DFT results

rhombohedral Fe-Ga compound FeGa (R-3m), at 600 K / r2SCAN (remark: metallic, and in good metals electrons carry most of the heat; the lattice part leaves out scattering by electrons, so may be too high) / lattice thermal conductivity: 1.5 W/mK / isotopically pure lattice thermal conductivity: 1.5 W/mK / polycrystalline lattice thermal conductivity (100 nm grain size): 1.3 W/mK / lattice contribution to the thermal diffusivity: 0.47 mm²/s / CV/V: 3.07 MJ/(m³ K) / specific-heat-weighted anharmonic phonon linewidth in percent of frequency: 4.5